First-principles data

DFT-HSE06 gives C3NNb6 (space group R3, rhombohedral) (remark: doubtful: it includes the strain energy of another functional's geometry) a formation energy of -0.82 eV per atom.
DFT (LDA) gives Au3Ni5 (space group I-4m2, tetragonal) a density of states within about 0.2 eV of the Fermi level of 1.582 states/eV per atom, a spin polarisation near the Fermi level of -67.65 % and a largest spin moment on one atom of 0.469 μB.
DFT-HSE06 gives As6Ba3Ir3NiRu2 (space group F222, orthorhombic) (+1.2% (100) biaxial strain) a calculated band gap of 0.00 eV.
DFT (LDA) gives a two-dimensional crystal of S4SeSn3Te (remark: doubtful) an ionization energy of 6.16 eV.